Simulation summary

Formula, Space group, System, Method, Remark, Result, expt.
Sn₂GeSiO₈, P4̄m2, -, LAK, doubtful, hole effective mass (harmonic mean over directions) 3.443 mₑ, -
In3Se2S, -, sheet, DFT-PBE, doubtful, hole effective mass (harmonic mean over directions) 4.499 mₑ, -
MoSeTe, P6̄m2, -, rev-vdW-DF2, doubtful, hole effective mass (harmonic mean over directions) 0.914 mₑ, -
Cd₃HgS₃Se, Pm, +3% uniaxial strain along [001], PBE+D3, -, hole effective mass (harmonic mean over directions) 0.202 mₑ; ΔE vs. the undeformed cell 2.916 meV per atom; tension-positive uniaxial stress 1.220 GPa, -
beta-quartz GeO2, P6222, -, DFT-PBEsol, doubtful, hole effective mass (harmonic mean over directions) 3.089 mₑ, -
MoSTe, R3m, at 2 GPa, PBE+D3(BJ), doubtful: the gap is so narrow that the bands may be inverted, hole effective mass (harmonic mean over directions) 0.771 mₑ, -
BaSn₃O₄, Cm, -, DFT (LDA), -, hole effective mass (harmonic mean over directions) 1.113 mₑ, -
baddeleyite-type TiO₂, P2₁/c, -, DFT-PBE, -, hole effective mass (harmonic mean over directions) 1.034 mₑ, "TiO2 (anatase, I41/amd): hole mass 0.8 m_e"
GeO, P4/nmm, -, optB88-vdW, -, hole effective mass (harmonic mean over directions) 1.621 mₑ, -
In2Ga4AlAs7, Imm2, -, DFT-PBEsol, doubtful: the gap is so narrow that the bands may be inverted, hole effective mass (harmonic mean over directions) 0.051 mₑ, -
c-In₂O₃, -, -1% biaxial strain in the (001) plane, DFT-PBEsol, doubtful, hole effective mass (harmonic mean over directions) 7.345 mₑ, -
ordered CdSe₀.₄Te₀.₆, Cm, -, r2SCAN+D4, -, hole effective mass (harmonic mean over directions) 0.217 mₑ, -